TaNbCN (space group P-6), +2% uniaxial strain along [0001] | PET-OMat-S (machine-learned potential) | strain-induced change in total energy 7.341 meV per atom | uniaxial tensile stress (negative in compression) 9.930 GPa